First-principles data

When a neutral Mn vacancy in Sr2MnGaO5 [Ima2] (36-atom cell, from the pure elements) is calculated with HSE06 (remark: doubtful: it includes the strain energy of another functional's geometry), the formation energy is 6.67 eV.
When P replacing O (site 3 of 4) in Ba4Zr3O10 [I4/mmm] (1 in 20) is calculated with DD-RSH-CAM (remark: doubtful: the run may have ended in a false, metastable or unconverged electronic or spin state), the computed widest gap near the Fermi level is 2.060 eV and the computed gap between filled and empty levels is 0.000 eV.
We ran r2SCAN on HfTiMoPd [P4mm] and found that its lattice constant a is 3.249 Å, its lattice constant c is 6.389 Å, its density is 10.56 g/cm³, its mean distance to the nearest neighbour is 2.765 Å and its shortest distance between two atoms is 2.702 Å.
We ran r2SCAN+rVV10 on Li replacing Ag (13-fold site) in Pd2Ag7 [P-62m] (1 in 21) (remark: doubtful: it includes the strain energy of another functional's geometry) and found that its substitution energy is -0.42 eV.